Within r²SCAN, a Zr-for-Ta substitution in ferroelectric TaLiO3 [R3c] is found to have an off-center displacement of Zr (charge state +3) of 0.16 Å.